DFT results

## a-InGaZnO4 at a low density of 5.53 g/cm³, O atom (bonded to 2 In and 1 Zn; to 3 In and 1 Zn without the defect; 2.68 Å from the defect) at an O vacancy (charge 0; the missing O was bonded to 4 In; nearest metals In at 2.0 Å, In at 2.1 Å, In at 2.5 Å, In at 2.5 Å and Ga at 3.5 Å)
r2SCAN results
remark: such values missed their lab check; a learned potential made the glass
quadrupole coupling C_Q of ¹⁷O: 4.60 MHz
field-gradient asymmetry η: 0.53